Simulation summary

Task: estimate the transition-state theory on HSE06-D3(BJ)//r2SCAN+rVV10 result for the reaction Ru(tmm)(CO)3 → Ru(tmm)(CO)2* + CO (Ru(tmm)(CO)3 = tricarbonyl(trimethylenemethane)ruthenium) at a full inhibitor layer of pivalic acid (bound by tBuCOOH + NH2* → C5H9O2* + NH3; 3.4 per nm²), less one molecule per cell, on a-Si₃N₄ surface bearing 4.3 NH₂ groups and 4.3 NH groups per nm² (in-plane cell area 1.16 nm², pressure of the gas 10 Pa) (remark: not checked against measurements; an unconfirmed saddle; its edge-sharing tetrahedra may be unusually reactive; one patch of a glass that a learned potential made; the slab has a lower form; with estimated vibrations).
Answer: log10 of the site-normalized net reaction rate in s⁻¹ at 150 °C, with competing channels neglected -26.8, log10 of the site-normalized net reaction rate in s⁻¹ at 250 °C, with competing channels neglected -21.7 and log10 of the site-normalized net reaction rate in s⁻¹ at 350 °C, with competing channels neglected -18.2

Q: What does transition-state theory on optB88-vdW//r2SCAN+rVV10 give for the reaction C4H12NOSi* + H2 → C4H13NOSi + H* at a full inhibitor layer of bis(dimethylamino)dimethylsilane (bound by SiMe2(NMe2)2 + H* → SiC4H12N* + C2H7N; 2.0 per nm²) on amorphous TiO₂ film surface with an areal OH density of 4.1/nm² (in-plane cell area 1.46 nm², pressure of the gas 10 Pa) (remark: r2SCAN+rVV10 missed its lab check on layers' densities and losses; one patch of a glass that a learned potential made; the loss may only thin the layer)?
A: The log10 of the site-normalized net reaction rate in s⁻¹ at 150 °C, with competing channels neglected is -23.6, the log10 of the site-normalized net reaction rate in s⁻¹ at 250 °C, with competing channels neglected is -17.3, the log10 of the site-normalized net reaction rate in s⁻¹ at 350 °C, with competing channels neglected is -13.1 and the log10 of the site-normalized net reaction rate in s⁻¹ at 450 °C, with competing channels neglected is -10.1.

Q: What does transition-state theory on optB88-vdW//r2SCAN+rVV10 give for the reaction Mo(CO)6 → Mo(CO)5* + CO at a full inhibitor layer of acetylacetone (enol) (bound by Hacac + OH* → C5H7O2* + H2O; 3.6 per nm²), less one molecule per cell, on amorphous Al₂O₃ film surface with an areal OH density of 7.2/nm² (in-plane cell area 1.11 nm², pressure of the gas 10 Pa) (remark: not checked against measurements; one patch of a glass that a learned potential made; the slab has a lower form; with estimated vibrations)?
A: The log10 of the site-normalized net reaction rate in s⁻¹ at 150 °C, with competing channels neglected is -12.1, the log10 of the site-normalized net reaction rate in s⁻¹ at 250 °C, with competing channels neglected is -9.6 and the log10 of the site-normalized net reaction rate in s⁻¹ at 350 °C, with competing channels neglected is -7.9.

Q: What does transition-state theory on r2SCAN+rVV10 give for the reaction Mo(CO)6 → Mo(CO)5* + CO* on bare W(110) surface (in-plane cell area 1.13 nm², pressure of the gas 10 Pa) (remark: this method missed its lab check on sticking probabilities; from a constrained structure, not a true saddle; the adsorbed molecule has a nearly broken bond; with estimated vibrations)?
A: The log10 of the site-normalized net reaction rate in s⁻¹ at 150 °C, with competing channels neglected is 4.2, the log10 of the site-normalized net reaction rate in s⁻¹ at 250 °C, with competing channels neglected is 4.2, the log10 of the site-normalized net reaction rate in s⁻¹ at 350 °C, with competing channels neglected is 4.1 and the log10 of the site-normalized net reaction rate in s⁻¹ at 450 °C, with competing channels neglected is 4.0.

Task: estimate the transition-state theory on rev-vdW-DF2//r2SCAN+rVV10 result for the reaction [CHO2]* + Ru(tmm)(CO)3 → [CHO2]Ru(tmm)(CO)2* + CO (Ru(tmm)(CO)3 = tricarbonyl(trimethylenemethane)ruthenium) at a full inhibitor layer of HCOOH (bound by HCOOH + OH* → CHO2* + H2O; 1.4 per nm²) on methylated amorphous SiO2 (a model of SiOCH), with 2.8 Si-CH3 and 1.4 OH per nm² (1.45 nm² cell, gas at 10 Pa) (remark: not checked against measurements; an unconfirmed saddle; one patch of a glass that a learned potential made; the slab may have a lower form; with estimated vibrations).
Answer: log10 of the site-normalized net reaction rate in s⁻¹ at 150 °C, with competing channels neglected -19.0, log10 of the site-normalized net reaction rate in s⁻¹ at 250 °C, with competing channels neglected -15.5 and log10 of the site-normalized net reaction rate in s⁻¹ at 350 °C, with competing channels neglected -13.0

Task: estimate the transition-state theory on rev-vdW-DF2//r2SCAN+rVV10 result for the reaction SiH3(NiPr2) → SiH3* + NiPr2* (SiH3(NiPr2) = (diisopropylamino)silane) at a full inhibitor layer of butanethiol (bound by BuSH → C4H9S* + ½ H2; 5.7 per nm²) on bare Ru(0001) surface (in-plane cell area 1.57 nm², pressure of the gas 10 Pa) (remark: not checked against measurements; from a constrained structure, not a true saddle; the final products' energy is unknown; the inhibitors move aside, over an unknown barrier; with estimated vibrations).
Answer: log10 of the site-normalized net reaction rate in s⁻¹ at 150 °C, with competing channels neglected -66.0, log10 of the site-normalized net reaction rate in s⁻¹ at 250 °C, with competing channels neglected -53.6 and log10 of the site-normalized net reaction rate in s⁻¹ at 350 °C, with competing channels neglected -45.1

Q: What does transition-state theory on optB88-vdW//r2SCAN+rVV10 give for the reaction PH3 → PH2* + H* on clean germanium (100) surface with p(2×2) ordering of buckled dimers (in-plane cell area 1.28 nm², pressure of the gas 10 Pa) (remark: r2SCAN+rVV10 missed its lab check on sticking probabilities; a by-product's leaving isn't counted; a lower path may exist; the product can fall back, so it assumes a further step that takes 1 s)?
A: The log10 of the site-normalized net reaction rate in s⁻¹ at 150 °C, with competing channels neglected is 0.9, the log10 of the site-normalized net reaction rate in s⁻¹ at 250 °C, with competing channels neglected is -1.4, the log10 of the site-normalized net reaction rate in s⁻¹ at 350 °C, with competing channels neglected is -2.9 and the log10 of the site-normalized net reaction rate in s⁻¹ at 450 °C, with competing channels neglected is -4.0.

Q: What does transition-state theory on rev-vdW-DF2//r2SCAN+rVV10 give for the reaction [CHO2]* + HfCl4 → Cl* + [CHO2]HfCl3* at a full inhibitor layer of HCOOH (bound by HCOOH + OH* → CHO2* + H2O; 6.7 per nm²), less one molecule per cell, on amorphous HfO₂ film surface with an areal OH density of 6.7/nm² (in-plane cell area 1.19 nm², pressure of the gas 10 Pa) (remark: not checked against measurements; from a constrained structure, not a true saddle; in the adsorbed product the ligand only bridges to the surface; one patch of a glass that a learned potential made; other bonds change too; the product can fall back, so it assumes a further step that takes 1 s; with estimated vibrations)?
A: The log10 of the site-normalized net reaction rate in s⁻¹ at 150 °C, with competing channels neglected is -1.9, the log10 of the site-normalized net reaction rate in s⁻¹ at 250 °C, with competing channels neglected is -4.1 and the log10 of the site-normalized net reaction rate in s⁻¹ at 350 °C, with competing channels neglected is -5.6.

Q: What does transition-state theory on rev-vdW-DF2//r2SCAN+rVV10 give for the reaction ethanedithiol → HS* + C2H4* + HS* (in which further bonds part too; ethanedithiol = 1,2-ethanedithiol) on bare Cu(111) surface (in-plane cell area 0.88 nm², pressure of the gas 10 Pa) (remark: this method missed its lab check on sticking probabilities; other bonds change too; with estimated vibrations)?
A: The log10 of the site-normalized net reaction rate in s⁻¹ at 150 °C, with competing channels neglected is 4.1, the log10 of the site-normalized net reaction rate in s⁻¹ at 250 °C, with competing channels neglected is 3.4, the log10 of the site-normalized net reaction rate in s⁻¹ at 350 °C, with competing channels neglected is 1.1 and the log10 of the site-normalized net reaction rate in s⁻¹ at 450 °C, with competing channels neglected is -0.9.

Task: estimate the transition-state theory on optB88-vdW//r2SCAN+rVV10 result for the reaction O-H* + MoO2Cl2 → O-MoO2Cl* + HCl on hydroxylated m-ZrO₂(1̄11) surface (4.5 bridging OH/nm²) (in-plane cell area 1.33 nm², pressure of the gas 10 Pa) (remark: r2SCAN+rVV10 missed its lab check on sticking probabilities; a higher saddle may lie on the way; includes a rearrangement of the surface; the saddle covers only part of the step).
Answer: log10 of the site-normalized net reaction rate in s⁻¹ at 150 °C, with competing channels neglected 4.3, log10 of the site-normalized net reaction rate in s⁻¹ at 250 °C, with competing channels neglected 4.2, log10 of the site-normalized net reaction rate in s⁻¹ at 350 °C, with competing channels neglected 4.2 and log10 of the site-normalized net reaction rate in s⁻¹ at 450 °C, with competing channels neglected 4.1

Task: estimate the transition-state theory on HSE06-D3(BJ)//r2SCAN+rVV10 result for the reaction Si-H* + Si2Cl6 → Si-Si(SiCl3)Cl2* + HCl on Si(100)-(2×1), with one H on each dimer atom (1.18 nm² cell, gas at 10 Pa) (remark: r2SCAN+rVV10 missed its lab check on sticking probabilities; with estimated vibrations).
Answer: log10 of the site-normalized net reaction rate in s⁻¹ at 150 °C, with competing channels neglected -14.9, log10 of the site-normalized net reaction rate in s⁻¹ at 250 °C, with competing channels neglected -12.2, log10 of the site-normalized net reaction rate in s⁻¹ at 350 °C, with competing channels neglected -10.3 and log10 of the site-normalized net reaction rate in s⁻¹ at 450 °C, with competing channels neglected -8.9

Task: estimate the transition-state theory on r2SCAN+rVV10 result for the reaction MoF6 → MoF5* + F* at a full inhibitor layer of bis(dimethylamino)dimethylsilane (bound by SiMe2(NMe2)2 → SiC4H12N* + C2H6N*; 1.1 per nm²) on bare TiN(100) (1.78 nm² cell, gas at 10 Pa) (remark: not checked against measurements; from a constrained structure, not a true saddle; its electronic state is in doubt; with estimated vibrations).
Answer: log10 of the site-normalized net reaction rate in s⁻¹ at 250 °C, with competing channels neglected 4.2, log10 of the site-normalized net reaction rate in s⁻¹ at 400 °C, with competing channels neglected 4.1 and log10 of the site-normalized net reaction rate in s⁻¹ at 550 °C, with competing channels neglected 4.1